We ran DFT-r2SCAN on hexagonal Zr3YN4 [P6_3/mmc, no. 194] and found that its calculated band gap is 0.0 eV.

When orthorhombic GaAsO4 [C222_1, no. 20] is calculated with G0W0 with spin-orbit coupling, the calculated band gap is 6.7 eV.

We ran HSE06+D3 on monoclinic SnThO4 [P2/c, no. 13] and found that its atomic volume is 13 Å^3/atom.

We ran a fit to the RPA's screening (on r²SCAN's bands) on monoclinic GeSeS [P2_1/c, no. 14] and found that its inverse screening length is 1.20 Å⁻¹.

We ran r²SCAN+U+rVV10 on the tetragonal Cu2NaO4 (110) surface [I4_1/a, no. 88] and found that its surface energy is 0.6 J/m².

When interstitial Na in SiNF [Pca21] is calculated with the study of a defect (r²SCAN+rVV10, against HSE06's band edges, with one trapped carrier's self-interaction removed), the defect formation energy for a midgap Fermi level, minimized over the allowed atomic chemical potentials is 1.77 eV and the E_f(Na_i) at E_F = E_VBM + E_g/2 with μ_Na at its elemental value is -0.43 eV.

We ran DFT-r2SCAN on the V_Er⁰ defect in orthorhombic RhEr2Si3 [Fddd, no. 70] (Er-rich) and found that its E_form is 4.8 eV.

We ran r²SCAN+rVV10 on tetragonal InPd2CsGe [P4/nmm, no. 129] (no spin) and found that its ρ is 7.33 g/cm^3, its atomization energy per atom is 3.67 eV atom⁻¹ and its electronic DOS g(E_F) is 0.477 per eV per atom.

When BaMg2Sb2 [P-3m1] is calculated with DFT-r2SCAN, the formation enthalpy is -1.0 eV atom⁻¹.

We ran DFT-HSE06 on BaLaZnFeO5 [P4mm] and found that its maximum magnetic moment on an individual atom is 3.75 μB, its magnetization is 0.00 T and its energetic preference for ferromagnetism over the lowest-lying alternative ordering is -150 meV per magnetic atom.

When the monoclinic CoFeSi2 (011) surface [P2_1, no. 4] is calculated with DFT-r2SCAN, the surface energy is 2.2 J/m².

We ran DFT-HSE06 on monoclinic GeO2 [C2/c, no. 15] and found that its calculated band gap is 5.2 eV. Experimentally, GeO2 (rutile, P42/mnm) has a band gap of 4.6 eV.

When TlGdSe2 [R-3m] is calculated with DFT-r2SCAN, the atomic volume is 30 Å^3/atom.

We ran DFT-r2SCAN on Cr8Ni3Zn [C2/m] and found that its magnetic moment per atom is 0.0 μB per atom.

We ran the study of a defect (r²SCAN+rVV10, against HSE06's band edges) on the Ge_As defect in monoclinic BiAs3O6 [P2_1, no. 4] and found that its dopant E_form (mid-gap Fermi level) is 1.13 eV.

When the Ti2La2O7 pyrochlore (211) surface is calculated with DFT-r2SCAN, the surface energy is 1.4 J/m².

When the V_O⁰ defect in monoclinic CoGeTeO6 [Cm, no. 8] is calculated with r²SCAN+U, the total magnetic moment change ΔM upon vacancy formation is 0.00 μB.

When rhombohedral LaTlS2 [R-3m, no. 166] is calculated with DFT-HSE06, the calculated band gap is 2.6 eV.

We ran r²SCAN+rVV10 on the cubic HgTe (110) surface [F-43m, no. 216] and found that its surface energy is 0.3 J/m².

We ran DFT-r2SCAN on triclinic Gd16Si7O40As [P1, no. 1] (remark: the magnetic order is undecided) and found that its magnetic moment per atom is 0.2 μB per atom.

When Na2SiS3 [Cmc21] is calculated with DFT-r2SCAN, the calculated band gap is 3.5 eV.

We ran DFT-HSE06 on orthorhombic MgInO5P [Pnma, no. 62] and found that its calculated direct band gap is 5.18 eV and its calculated band gap in the presence of spin-orbit coupling is 5.09 eV.

When ZnBe2S3 [P31] is calculated with DFT-r2SCAN, the modulus of elasticity in shear is 55 GPa and the modulus of elasticity in tension is 137 GPa.

We ran DFT-r2SCAN on orthorhombic SnFeNb [Pnma, no. 62] and found that its atomic volume is 17 Å^3/atom.